crystal; space group; method; remark; alloy formation enthalpy from the P4/mmm parent compounds Ca2IrInN and Ca2IrGaN [meV atom⁻¹]
tetragonal Ca4Ir2InGaN2; I4/mmm, tetragonal; HISS; doubtful: the cell and its end members may not have kept one structure; 2.685